(101) surface of α-cristobalite SiO<sub>2</sub> with 4.9 Q³ silanols/nm², band of the C-C stretch of CH bonded to two C (mixed with the bend of CH bonded to two C; skeletal bend at Si bonded to C and three O; the 3rd highest in wavenumber of 4 such; one mode per cell) at the reacting site after the step O-H* + SiPh(OMe)3 → O-SiPh(OMe)2* + MeOH, 1.6 nm² per periodic cell
functional: r2SCAN+rVV10
remark: not checked against measurements; the product may have lower forms
absolute IR intensity A per cell (E-field perpendicular to the surface): 0.7 km/mol

bare Si(001)-2×1, band of the bend of SiH bonded to three Si (2 modes per cell) at the reacting site after the step H2O(g) → OH* + H* (at the two atoms of one dimer (bare Si and bare Si)), 2.4 nm² per periodic cell
functional: PBEsol
remark: not checked against measurements; the product may have lower forms; rough, from few k-points
infrared intensity per cell, sum of the two in-plane polarizations: 790 km/mol